Calculations on C11H9ClN2 (space group P-1) with HSE yield a calculated minimum direct energy gap of 3.75 eV and a calculated fundamental gap including spin–orbit effects of 3.67 eV.
Calculations on petedunnite (ZnCaSi2O6) with HSE yield a calculated minimum direct energy gap of 6.35 eV and a calculated fundamental gap including spin–orbit effects of 6.18 eV.
With HSE, we obtain for C8H6O6Pb (space group P-1) a calculated minimum direct energy gap of 3.79 eV, a calculated fundamental gap including spin–orbit effects of 3.73 eV and a calculated lowest direct bandgap including spin-orbit interaction of 3.77 eV.
With HSE, we obtain for C22H24N4O8 (space group P-1) a calculated minimum direct energy gap of 2.45 eV and a calculated fundamental gap including spin–orbit effects of 2.45 eV.
Calculations on AgGaCr2O8·2H2O (space group P-1) with HSE yield a calculated minimum direct energy gap of 2.72 eV and a calculated fundamental gap including spin–orbit effects of 2.66 eV.
Calculations on TaRb3Br2F6 (space group C2/m) with HSE yield a calculated minimum direct energy gap of 4.46 eV, a calculated fundamental gap including spin–orbit effects of 4.26 eV and a calculated lowest direct bandgap including spin-orbit interaction of 4.26 eV.
With HSE, we obtain for AlAg6F12 (space group R-3) a calculated minimum direct energy gap of 0.12 eV.
Calculations on K4Ru2OBr10 (space group I4/mmm) with HSE yield a calculated minimum direct energy gap of 1.49 eV and a calculated fundamental gap including spin–orbit effects of 1.35 eV.
With HSE, we obtain for C36H26N8 (space group P-1) a calculated minimum direct energy gap of 2.78 eV and a calculated fundamental gap including spin–orbit effects of 2.52 eV.
Calculations on Hg2Li2TeO6 (space group C2/m) with HSE yield a calculated minimum direct energy gap of 3.72 eV, a calculated fundamental gap including spin–orbit effects of 3.31 eV and a calculated lowest direct bandgap including spin-orbit interaction of 3.74 eV.
With HSE, we obtain for Tl2AgCrCl6 (space group C2/m) a calculated minimum direct energy gap of 2.99 eV and a calculated fundamental gap including spin–orbit effects of 2.95 eV.
With HSE, we obtain for CeNa2Cl6 (space group R-3) a calculated minimum direct energy gap of 3.30 eV and a calculated fundamental gap including spin–orbit effects of 3.22 eV.